{"compound": "Si(OEt)4 adsorbed on Ir(111), with a quarter layer of O in fcc hollows (2×2)", "system": "coverage 0.98 per nm², reacted: split into SiC6H15O3 (on Ir and O) and C2H5O (on Ir), 1 Si-O bond opened", "method": "r2SCAN+rVV10", "remark": "not checked against measurements; other products may be lower", "adsorption energy with surface reaction, referenced to the gas-phase molecule (exothermic negative) [eV]": -1.68}
{"compound": "indium gallium zinc oxide", "space_group": "P2/m, monoclinic", "system": "silicon-nitrogen pair (Si_Ga–N_O), ordered-cation model, ground-state structure for each q", "method": "r2SCAN", "remark": "not checked against measurements", "(+/0) level relative to the valence band maximum [eV]": 0.68, "shift per unit pressure of the (+1/0) defect level measured from the valence band edge, E_T − E_V [meV/GPa]": -17, "pressure coefficient of the energy separation from the (+1/0) level up to the CBM [meV/GPa]": 37}
{"compound": "Co grown pseudomorphically on Au(111)", "method": "r2SCAN+rVV10", "film strain from lattice mismatch, own HCP (0001) reference (+ = tensile, − = compressive) [%]": 17.7}
{"compound": "gaseous WH2Cl⁺", "system": "triplet, cation of: chlorodihydridotungsten", "method": "ωB97X-D3(BJ)", "charge on the W atom from Hirshfeld population analysis (HPA) [e]": 0.90, "Hirshfeld charge per H atom [e]": -0.02, "charge on the Cl atom from Hirshfeld population analysis (HPA) [e]": 0.14, "Hirshfeld spin density on W": 1.93, "integrated spin density on each H atom (Hirshfeld partitioning)": 0.01, "Hirshfeld spin density on Cl": 0.05}
{"compound": "platinum", "space_group": "Fm-3m, cubic", "system": "substitutional Ru on the Pt site at the (111) intrinsic stacking fault", "method": "r2SCAN", "remark": "this method missed its lab check", "change in fault energy per 1% of sites, estimated for a dilute random solid solution [mJ/m²]": -2.7}
{"compound": "aqueous cleavage of the Si-O bond of Si(C(CH3)3)(OH)2-OSiH3 (a cluster model of a low-k film or a silane's monolayer) by F⁻", "system": "explicit solvation by 3 further H2O, 1 mol dm⁻³ etchant, by an associative mechanism", "method": "ωB97M-V/SMD//B3LYP-D4", "remark": "this method missed its lab check", "reactant complex (RC) electronic energy relative to infinitely separated reactants [kJ/mol]": -56.7, "electronic energy change from the separated reactants to the first transition state (forming the Si-F bond) [kJ/mol]": -16.3, "relative electronic energy of the adduct intermediate (separated reactants set to zero) [kJ/mol]": -31.0, "ΔE(TS2, Si–O cleavage) relative to separated reactants [kJ/mol]": -1.0, "electronic energy change from the isolated reactants to the product complex [kJ/mol]": -34.2}
{"compound": "Hf2Ga", "space_group": "I4/mcm, tetragonal", "system": "r2SCAN lattice parameters and atomic positions", "method": "r2SCAN + Boltzmann transport with a constant relaxation time", "remark": "this method missed its lab check on Hall coefficients for a constant mean free path", "low-field ordinary Hall constant at 295 K for a field applied along the a direction (positive if hole-like) [×10⁻¹⁰ m³/C]": 1.07, "ordinary Hall coefficient R_0 in the low-field limit (T = 295 K, H ∥ c, negative for electrons) [×10⁻¹⁰ m³/C]": 6.00, "ordinary Hall coefficient R_0 in the weak-field limit at 295 K, averaged over directions (negative for electron-like carriers) [×10⁻¹⁰ m³/C]": 2.71}
{"compound": "anatase TiO2 (101) (bulk I41/amd, free-standing slab, 4 cation layers)", "system": "2×1 supercell, 2 HF adsorbed on each surface per 39 Å² cell", "method": "r2SCAN+rVV10", "remark": "not checked against measurements; sensitive to the arrangement of H; the k-mesh can miss a band edge", "bulk-referenced electron affinity (average of the two surfaces) [eV]": 5.30}
{"compound": "pristine Cu(100)", "system": "ordered monolayer of the thiol C4H10S (R-SH → RS* + ½ H2, R = butyl), grafting density 3.94 molecules/nm², 1 per simulation cell", "method": "optB88-vdW on rev-vdW-DF2 geometries", "remark": "this kind of calculation missed its lab check; without the metal adatoms that real thiolates bind; such changes were mostly too negative; noisy by about 0.05 eV", "ΔWF upon coating [eV]": -1.59}
{"compound": "hexagonal rhenium diboride", "method": "LAK", "remark": "not checked against measurements", "G/A (ballistic) across (0001) [×10¹⁵ S/m²]": 0.900, "G/A (ballistic) across (10-10) [×10¹⁵ S/m²]": 0.460, "G/A (ballistic) across (11-20) [×10¹⁵ S/m²]": 0.452, "G/A (ballistic) across (10-11) [×10¹⁵ S/m²]": 0.577, "ballistic conductance per area, mean over all planes [×10¹⁵ S/m²]": 0.679}
{"compound": "wurtzite GaN", "space_group": "P63mc", "system": "Co on Ga's site, charge 0, spin 2, about Cs symmetry, nucleus: Ga with 4 N at 1.94 to 1.96 Å, 3.16 Å from the atom with the most spin", "method": "PBEsol on HSE06 geometries", "remark": "not a gapped ground state in this method; the isotropic part lacks core polarization", "isotropic hyperfine parameter a(⁶⁹Ga) [MHz]": 5.43, "axial hyperfine coupling constant b of ⁶⁹Ga (with A∥ = a + 2b) [MHz]": 1.38}
{"compound": "second transition state in the aqueous cleavage of the B-O bond of B(OH)2-OPO(OH)2 (a cluster model of borophosphosilicate glass) by acid hydrolysis with H3O⁺", "system": "3 further explicit waters, etchant at 1 mol/L, associative path; at this point: H transfer", "method": "B3LYP-D4/C-PCM", "B–O distance to the leaving group [Å]": 1.524, "imaginary-mode frequency ν_i (magnitude) [1/cm]": 522}